Calculated properties

CdClI in C2/m by r²SCAN+rVV10 -> volume per atom 30.5 Å³ per atom
TiCo3Pt5 in Imm2 by GGA-PBEsol -> magnetic moment per atom 0.58 μB per atom
Ca2Cr2O5 in P4/mmm, in the Ca2Ti2O5 lattice by GGA-PBEsol -> magnetic moment per atom 0.66 μB per atom
Ga7As4Sb3 in R3 by SevenNet-l3i5 (machine-learned potential) -> modulus of rigidity (Hill average) 24.16 GPa, aggregate Young's modulus Y (VRH) 62.25 GPa, C11 83.93 GPa, C12 32.93 GPa, C13 29.56 GPa, C33 88.82 GPa
Pb2MnNSb in P4/mmm by r²SCAN (remark: not the ground state) -> magnetic moment per atom 0.88 μB per atom
cobalt pyrovanadate in C2/c by HSE12s -> theoretical band gap Eg 3.48 eV
AsSb in P6_3/mmc by vdW-DF3-opt1 -> average DOS within approximately ±0.2 eV of the Fermi level 0.456 states/eV per atom, average Fermi velocity 9.426 10⁵ m/s
Ba2Mo3O8 in C2/m by optB88-vdW -> average DOS within approximately ±0.4 eV of the Fermi level 0.425 states/eV per atom, spin polarization ratio near the Fermi energy 42.11 %, maximum local spin moment 1.993 μB